Simulation summary

compound; case; functional; remark; result
Ge(111)-H surface; "reaction Ga(CH3)3(g) + H* → Ga(CH3)2* + CH4(g) (exchange with a surface group; the two bonds swap partners) at a surface Ge atom, 1.25 nm² cell"; transition-state theory on rev-vdW-DF2//r²SCAN+rVV10; not checked against measurements; "common logarithm of the barrier-crossing frequency per free site, in s⁻¹, from the gas at 1 Torr and 300 °C -5.0; common logarithm of the barrier-crossing frequency per free site, in s⁻¹, from the gas at 1 Torr and 400 °C -4.2; common logarithm of the barrier-crossing frequency per free site, in s⁻¹, from the gas at 1 Torr and 500 °C -3.6; log k (base 10, s⁻¹) referenced to the adsorbed state, T = 300 °C 4.0; log k (base 10, s⁻¹) referenced to the adsorbed state, T = 400 °C 5.1; log k (base 10, s⁻¹) referenced to the adsorbed state, T = 500 °C 6.0"
α-cristobalite SiO2(101) terminated by 4.9 non-geminal single silanol groups per nm²; "reaction O-Ni(iPr-amd)* + H2S → O-Ni(SH)* + HiPr-amd (co-reactant's ligand exchange; following O-H* + Ni(iPr-amd)2 → O-Ni(iPr-amd)* + HiPr-amd; the grafted Ni is bonded to one O and one OH of the surface; iPr-amd = N,N'-diisopropylacetamidinato), 1.63 nm² cell"; transition-state theory on HSE06-D3(BJ)//r²SCAN+rVV10; "r2SCAN+rVV10 missed its lab check on barriers; a lower path may exist; a spin crossing wasn't calculated; the reference surface isn't in its lowest form; the reference surface relaxed to a lower form"; "common logarithm of the barrier-crossing frequency per free site, in s⁻¹, from the gas at 1 Torr and 100 °C -2.0; common logarithm of the barrier-crossing frequency per free site, in s⁻¹, from the gas at 1 Torr and 200 °C -1.3; common logarithm of the barrier-crossing frequency per free site, in s⁻¹, from the gas at 1 Torr and 300 °C -0.9; common logarithm of the barrier-crossing frequency per free site, in s⁻¹, from the gas at 1 Torr and 400 °C -0.5; log k (base 10, s⁻¹) referenced to the adsorbed state, T = 100 °C 3.0; log k (base 10, s⁻¹) referenced to the adsorbed state, T = 200 °C 5.0"
GaAs(110) surface terminated by one OH per top-layer Ga and one H per top-layer As; reaction O-H* + AlMe3 → O-AlMe2* + CH4 (first ligand exchange), 1.35 nm² cell; transition-state theory on RPBE//r²SCAN+rVV10; r2SCAN+rVV10 missed its lab check on barriers; "common logarithm of the barrier-crossing frequency per free site, in s⁻¹, from the gas at 1 Torr and 300 °C -3.1; common logarithm of the barrier-crossing frequency per free site, in s⁻¹, from the gas at 1 Torr and 400 °C -2.8; log k (base 10, s⁻¹) referenced to the adsorbed state, T = 100 °C 5.4; log k (base 10, s⁻¹) referenced to the adsorbed state, T = 200 °C 7.0; log k (base 10, s⁻¹) referenced to the adsorbed state, T = 300 °C 8.1; log k (base 10, s⁻¹) referenced to the adsorbed state, T = 400 °C 8.9"
Si(110) with a single hydrogen atom chemisorbed on each first-layer silicon atom; etch step (*Si)(*SiH)2SiBr + HBr(g) → (*SiH)2SiBr2 + *SiH (HBr breaking the Si-Si back bond), 1.25 nm² cell; transition-state theory on HSE06-D3(BJ)//r²SCAN+rVV10 with a ωB97M-V cluster correction; r2SCAN+rVV10 missed its lab check on barriers; "log10 of the elementary-step rate per free surface site in s⁻¹ from the gas at p = 1 Torr and T = 25 °C -35.2; log10 of the elementary-step rate per free surface site in s⁻¹ from the gas at p = 1 Torr and T = 250 °C -18.7; log10 of the elementary-step rate per free surface site in s⁻¹ from the gas at p = 1 Torr and T = 600 °C -9.7; decadic logarithm of the barrier-crossing rate constant in s⁻¹ from the adsorbed state at 25 °C -28.7; decadic logarithm of the barrier-crossing rate constant in s⁻¹ from the adsorbed state at 250 °C -10.9"
otherwise H-covered 4H-SiC(000-1); reaction SiF4(g) → SiF3* + F* (dissociative adsorption) at two neighbouring top atoms (bare C and bare C), 0.98 nm² cell; transition-state theory on RPBE//r²SCAN+rVV10; "r2SCAN+rVV10 missed its lab check on barriers; a barrierless path may exist; a lower path may exist; its electronic state is in doubt"; "common logarithm of the barrier-crossing frequency per free site, in s⁻¹, from the gas at 1 Torr and 1100 °C -0.6; common logarithm of the barrier-crossing frequency per free site, in s⁻¹, from the gas at 1 Torr and 1350 °C 0.0; common logarithm of the barrier-crossing frequency per free site, in s⁻¹, from the gas at 1 Torr and 1600 °C 0.5"
S-deficient monolayer MoS2 lacking one in 16 of the top-layer S atoms; etch step PF3(g) → F (on 2 Mo) + PF2 (near the surface, with no covalent bond to it) (PF3 breaking its P-F bond), 1.40 nm² cell; transition-state theory on r²SCAN+rVV10; not checked against measurements; "log10 of the elementary-step rate per free surface site in s⁻¹ from the gas at p = 1 Torr and T = 25 °C -18.7; log10 of the elementary-step rate per free surface site in s⁻¹ from the gas at p = 1 Torr and T = 250 °C -9.7; log10 of the elementary-step rate per free surface site in s⁻¹ from the gas at p = 1 Torr and T = 600 °C -4.6; decadic logarithm of the barrier-crossing rate constant in s⁻¹ from the adsorbed state at 25 °C -12.1; decadic logarithm of the barrier-crossing rate constant in s⁻¹ from the adsorbed state at 250 °C -1.6; decadic logarithm of the barrier-crossing rate constant in s⁻¹ from the adsorbed state at 600 °C 3.9"
SnF4(001) facet; ligand transfer F* + SiCl3(CH3) → Cl* + SiFCl2(CH3), which hands Cl to a top Sn atom (originally bonded to 6 F), 1.65 nm² cell; transition-state theory on r²SCAN+rVV10; this method missed its lab check on barriers; "log10 of the gas-surface reaction rate per open site in s⁻¹ at 1 Torr and 150 °C, gas phase as the initial state -6.5; log10 of the gas-surface reaction rate per open site in s⁻¹ at 1 Torr and 250 °C, gas phase as the initial state -5.3; log10 of the gas-surface reaction rate per open site in s⁻¹ at 1 Torr and 350 °C, gas phase as the initial state -4.4; common logarithm of the elementary-step rate constant in s⁻¹ at 150 °C, referenced to the adsorbed state 1.1; common logarithm of the elementary-step rate constant in s⁻¹ at 250 °C, referenced to the adsorbed state 3.1; common logarithm of the elementary-step rate constant in s⁻¹ at 350 °C, referenced to the adsorbed state 4.4"
InAs(110) surface, no adsorbates or surface termination groups; reaction NH3 → NH2* + H* (dissociative adsorption), 1.57 nm² cell; transition-state theory on rev-vdW-DF2//r²SCAN+rVV10; r2SCAN+rVV10 missed its lab check on barriers; "common logarithm of the barrier-crossing frequency per free site, in s⁻¹, from the gas at 1 Torr and 200 °C -7.0; common logarithm of the barrier-crossing frequency per free site, in s⁻¹, from the gas at 1 Torr and 300 °C -5.3; common logarithm of the barrier-crossing frequency per free site, in s⁻¹, from the gas at 1 Torr and 400 °C -4.0; log k (base 10, s⁻¹) referenced to the adsorbed state, T = 100 °C -11.4; log k (base 10, s⁻¹) referenced to the adsorbed state, T = 200 °C -6.2; log k (base 10, s⁻¹) referenced to the adsorbed state, T = 300 °C -2.8"
NiO(100) at zero adsorbate coverage; etch step PF3(g) → F (on 1 Ni) + PF2 (on 1 O), which forms POF2, where the POF2 is held as an anion (PF3 breaking its P-F bond), 1.38 nm² cell; transition-state theory on RPBE//r²SCAN+rVV10; "not checked against measurements; no Hubbard U"; "log10 of the gas-surface reaction rate per open site in s⁻¹ at 1 Torr and 25 °C, gas phase as the initial state -13.8; log10 of the gas-surface reaction rate per open site in s⁻¹ at 1 Torr and 250 °C, gas phase as the initial state -7.3; log10 of the gas-surface reaction rate per open site in s⁻¹ at 1 Torr and 600 °C, gas phase as the initial state -3.6"
GaP(110) at zero adsorbate coverage; "etch step *GaCl2 + HCl(g) → *GaCl2-Cl + H (on 1 P), where Cl is shared with Ga (HCl splitting its H-Cl bond; once the site has reacted with 2 HCl), 1.25 nm² cell"; transition-state theory on r²SCAN+rVV10; not checked against measurements; "log10 of the gas-surface reaction rate per open site in s⁻¹ at 1 Torr and 600 °C, gas phase as the initial state 4.5; base-10 logarithm of the forward rate constant in s⁻¹ at 25 °C, with an intermediate as the initial state -8.9; base-10 logarithm of the forward rate constant in s⁻¹ at 250 °C, with an intermediate as the initial state 0.4; base-10 logarithm of the forward rate constant in s⁻¹ at 600 °C, with an intermediate as the initial state 5.4"
NH2/NH-terminated β-Si3N4(0001) (6.0 NH2/nm², 6.0 NH/nm²); "etch step (*N)2(*NH)ZrF + HF(g) → (*N)2ZrF2···*NH2 (HF adding across the Zr-N back bond (to *NH); Zr in place of the reacting Si atom; the site also has a dative bond to *NH), 1.50 nm² cell"; transition-state theory on HSE06-D3(BJ)//r²SCAN+rVV10 with a ωB97M-V cluster correction; r2SCAN+rVV10 missed its lab check on barriers; "log10 of the elementary-step rate per free surface site in s⁻¹ from the gas at p = 1 Torr and T = 250 °C 3.3; log10 of the elementary-step rate per free surface site in s⁻¹ from the gas at p = 1 Torr and T = 600 °C 3.3"
hydroxylated α-Al2O3(0001), with 15.3 bridging OH per nm²; reaction O-H* + SiI4 → O-SiI3* + HI (first ligand exchange), 1.37 nm² cell; transition-state theory on r²SCAN+rVV10; this method missed its lab check on barriers; "common logarithm of the reaction rate in s⁻¹ per open site under 1 Torr of reactant gas at 100 °C -10.1; common logarithm of the reaction rate in s⁻¹ per open site under 1 Torr of reactant gas at 200 °C -7.9; common logarithm of the reaction rate in s⁻¹ per open site under 1 Torr of reactant gas at 300 °C -6.4; common logarithm of the reaction rate in s⁻¹ per open site under 1 Torr of reactant gas at 400 °C -5.4; decadic logarithm of the unimolecular rate constant (s⁻¹) for reaction of the adsorbed complex at 100 °C -5.0; decadic logarithm of the unimolecular rate constant (s⁻¹) for reaction of the adsorbed complex at 200 °C -1.2"
hydroxylated bixbyite In2O3(111), with 3.4 bridging OH per nm²; "reaction O-InMe2* + H2O2 → O-InMe(OMe)* + H2O (oxidant's insertion; following O-H* + InMe3 → O-InMe2* + CH4; the grafted In is bonded to one O and one OH of the surface), 1.78 nm² cell"; transition-state theory on HSE06-D3(BJ)//r²SCAN+rVV10; "not checked against measurements; a higher saddle may lie on the way; a lower path may exist; other bonds change too; the barrier may be largely the molecule's release from another site"; "common logarithm of the barrier-crossing frequency per free site, in s⁻¹, from the gas at 1 Torr and 300 °C -3.5; common logarithm of the barrier-crossing frequency per free site, in s⁻¹, from the gas at 1 Torr and 400 °C -2.9; log k (base 10, s⁻¹) referenced to the adsorbed state, T = 100 °C -11.7; log k (base 10, s⁻¹) referenced to the adsorbed state, T = 200 °C -6.5; log k (base 10, s⁻¹) referenced to the adsorbed state, T = 300 °C -3.2; log k (base 10, s⁻¹) referenced to the adsorbed state, T = 400 °C -0.8"
diamond(100)(2×1) with each dimer atom capped by one H; etch step (*C)2(*CH)CH + H(g) → (*C)2CH2 + *CH• (H• breaking the C-C dimer bond), 1.01 nm² cell; transition-state theory on HSE06-D3(BJ)//r²SCAN+rVV10; "this method missed its lab check on barriers; semilocal DFT tends to lower or remove radicals' barriers"; "log10 of the gas-surface reaction rate per open site in s⁻¹ at 1 Torr and 25 °C, gas phase as the initial state -22.2; log10 of the gas-surface reaction rate per open site in s⁻¹ at 1 Torr and 250 °C, gas phase as the initial state -10.4; log10 of the gas-surface reaction rate per open site in s⁻¹ at 1 Torr and 600 °C, gas phase as the initial state -4.0"
clean Ge(001)-(2×1) surface; "reaction Ge2H6(g) → Ge2H5* + H* (dissociative adsorption; Ge2H5 goes to the Sn atom and H to the Ge atom) at neighbouring atoms of two dimers in one row (bare Ge and bare Sn), 2.56 nm² cell"; transition-state theory on HSE06-D3(BJ)//r²SCAN+rVV10; r2SCAN+rVV10 missed its lab check on barriers; "common logarithm of the barrier-crossing frequency per free site, in s⁻¹, from the gas at 1 Torr and 300 °C 1.7; common logarithm of the barrier-crossing frequency per free site, in s⁻¹, from the gas at 1 Torr and 400 °C 1.7; common logarithm of the barrier-crossing frequency per free site, in s⁻¹, from the gas at 1 Torr and 500 °C 1.7; log k (base 10, s⁻¹) referenced to the adsorbed state, T = 300 °C 6.4; log k (base 10, s⁻¹) referenced to the adsorbed state, T = 400 °C 7.3; log k (base 10, s⁻¹) referenced to the adsorbed state, T = 500 °C 7.9"
InSb(110) clean surface; "reaction Zn(CH3)2(g) → ZnCH3* + CH3* (dissociative adsorption; ZnCH3 goes to the Sb atom and CH3 to the In atom) at two bonded surface atoms (bare In and bare Sb), 1.80 nm² cell"; transition-state theory on r²SCAN+rVV10; "this method missed its lab check on barriers; a lower path may exist"; "common logarithm of the barrier-crossing frequency per free site, in s⁻¹, from the gas at 1 Torr and 300 °C 2.8; common logarithm of the barrier-crossing frequency per free site, in s⁻¹, from the gas at 1 Torr and 400 °C 2.7; common logarithm of the barrier-crossing frequency per free site, in s⁻¹, from the gas at 1 Torr and 500 °C 2.6; log k (base 10, s⁻¹) referenced to the adsorbed state, T = 300 °C 7.7; log k (base 10, s⁻¹) referenced to the adsorbed state, T = 400 °C 8.5; log k (base 10, s⁻¹) referenced to the adsorbed state, T = 500 °C 9.0"
hydroxylated rutile SnO2(110), with 4.7 terminal OH and 4.7 bridging OH per nm²; "reaction O-Sn(OMe)3* + H2O → O-Sn(OH)(OMe)2* + MeOH (co-reactant's ligand exchange; following O-H* + Sn(OMe)4 → O-Sn(OMe)3* + MeOH; the grafted Sn is bonded to one O and one OH of the surface), 1.29 nm² cell"; transition-state theory on rev-vdW-DF2//r²SCAN+rVV10; "r2SCAN+rVV10 missed its lab check on barriers; a barrierless path may exist; a lower path may exist; sensitive to the slab's thickness; the products lie above the transition state; the starting surface has a lower form"; "common logarithm of the reaction rate in s⁻¹ per open site under 1 Torr of reactant gas at 300 °C 4.8; common logarithm of the reaction rate in s⁻¹ per open site under 1 Torr of reactant gas at 400 °C 4.4; decadic logarithm of the unimolecular rate constant (s⁻¹) for reaction of the adsorbed complex at 100 °C 9.8; decadic logarithm of the unimolecular rate constant (s⁻¹) for reaction of the adsorbed complex at 200 °C 10.5; decadic logarithm of the unimolecular rate constant (s⁻¹) for reaction of the adsorbed complex at 300 °C 11.0; decadic logarithm of the unimolecular rate constant (s⁻¹) for reaction of the adsorbed complex at 400 °C 11.3"
Si0.5Ge0.5(100) surface whose Si–Ge dimers bear OH on the Si end and H on the Ge end, on alternate sides of the row; etch step (*GeH)(*Si)2Si(OH) + HF(g) → (*GeH)(*Si)SiF(OH) + *SiH (HF breaking the Si-Si back bond), at a site where one Si atom starts bonded to O at 1.66, Si at 2.35, Si at 2.37, Ge at 2.47 Å, 1.22 nm² cell; transition-state theory on ωB97M-V//r²SCAN+rVV10; "r2SCAN+rVV10 missed its lab check on barriers; one random arrangement of the alloy"; "log10 of the gas-surface reaction rate per open site in s⁻¹ at 1 Torr and 250 °C, gas phase as the initial state -8.2; log10 of the gas-surface reaction rate per open site in s⁻¹ at 1 Torr and 600 °C, gas phase as the initial state -3.7; common logarithm of the elementary-step rate constant in s⁻¹ at 25 °C, referenced to the adsorbed state -16.7; common logarithm of the elementary-step rate constant in s⁻¹ at 250 °C, referenced to the adsorbed state -4.1; common logarithm of the elementary-step rate constant in s⁻¹ at 600 °C, referenced to the adsorbed state 2.7"
RuO2(110) at zero adsorbate coverage; etch step CH3Cl(g) → CH3 (on 1 Ru) + Cl (on 1 Ru) (CH3Cl breaking its C-Cl bond), 1.18 nm² cell; transition-state theory on r²SCAN+rVV10; "not checked against measurements; r2SCAN+rVV10's magnetism here may be an artefact"; "log10 of the gas-surface reaction rate per open site in s⁻¹ at 1 Torr and 250 °C, gas phase as the initial state -1.2; log10 of the gas-surface reaction rate per open site in s⁻¹ at 1 Torr and 600 °C, gas phase as the initial state -0.1; common logarithm of the elementary-step rate constant in s⁻¹ at 25 °C, referenced to the adsorbed state -9.3; common logarithm of the elementary-step rate constant in s⁻¹ at 250 °C, referenced to the adsorbed state -0.1; common logarithm of the elementary-step rate constant in s⁻¹ at 600 °C, referenced to the adsorbed state 4.8"
bare anatase TiO2(101) slab; etch step F2(g) → F (on 1 O) + F (on 1 Ti) (F2 breaking its F-F bond), 1.16 nm² cell; transition-state theory on RPBE//r²SCAN+rVV10; not checked against measurements; "log10 of the elementary-step rate per free surface site in s⁻¹ from the gas at p = 1 Torr and T = 25 °C -0.9; log10 of the elementary-step rate per free surface site in s⁻¹ from the gas at p = 1 Torr and T = 250 °C 0.7; log10 of the elementary-step rate per free surface site in s⁻¹ from the gas at p = 1 Torr and T = 600 °C 1.8"
θ-TaN(0001)-Ta termination, clean; etch step CHF3(g) → CF (on 3 Ta) + F (on 1 Ta) + F (on 3 Ta) + H (on 1 Ta), where that H hasn't left its own atom, but only leans on the surface (CHF3 breaking its C-F bond), 0.89 nm² cell; transition-state theory on rev-vdW-DF2//r²SCAN+rVV10; "not checked against measurements; a structure isn't fully relaxed; its electronic state is in doubt; the surface is metastable, as it has a lower form"; "log10 of the gas-surface reaction rate per open site in s⁻¹ at 1 Torr and 25 °C, gas phase as the initial state -7.3; log10 of the gas-surface reaction rate per open site in s⁻¹ at 1 Torr and 250 °C, gas phase as the initial state -3.0; log10 of the gas-surface reaction rate per open site in s⁻¹ at 1 Torr and 600 °C, gas phase as the initial state -0.4; common logarithm of the elementary-step rate constant in s⁻¹ at 25 °C, referenced to the adsorbed state 1.7"
LaF3(0001) facet; "ligand transfer F* + BCl3 → Cl* + BFCl2, which hands Cl to a top La atom (originally bonded to 9 F; already with 1 Cl in place of as many F), 1.33 nm² cell"; transition-state theory on rev-vdW-DF2//r²SCAN+rVV10; "r2SCAN+rVV10 missed its lab check on barriers; a lower path may exist; other bonds change too"; "log10 of the gas-surface reaction rate per open site in s⁻¹ at 1 Torr and 350 °C, gas phase as the initial state 4.1; common logarithm of the elementary-step rate constant in s⁻¹ at 150 °C, referenced to the adsorbed state 6.2; common logarithm of the elementary-step rate constant in s⁻¹ at 250 °C, referenced to the adsorbed state 7.5; common logarithm of the elementary-step rate constant in s⁻¹ at 350 °C, referenced to the adsorbed state 8.4"
AlN(10-10) surface terminated by one NH2 per top-layer Al and one H per top-layer N; "reaction N-AlMe(OiPr)* + NH2 → N-Al(NH2)(OiPr)* + Me (ligand's substitution by a radical; following N-H* + AlMe2(OiPr) → N-AlMe(OiPr)* + CH4; the grafted Al is bonded to one N and one NH2 of the surface), 0.93 nm² cell"; transition-state theory on ωB97M-V//r²SCAN+rVV10; not checked against measurements; "common logarithm of the barrier-crossing frequency per free site, in s⁻¹, from the gas at 1 Torr and 100 °C -11.8; common logarithm of the barrier-crossing frequency per free site, in s⁻¹, from the gas at 1 Torr and 200 °C -8.8; common logarithm of the barrier-crossing frequency per free site, in s⁻¹, from the gas at 1 Torr and 300 °C -6.8; common logarithm of the barrier-crossing frequency per free site, in s⁻¹, from the gas at 1 Torr and 400 °C -5.4; log k (base 10, s⁻¹) referenced to the adsorbed state, T = 100 °C -5.8; log k (base 10, s⁻¹) referenced to the adsorbed state, T = 200 °C -2.0"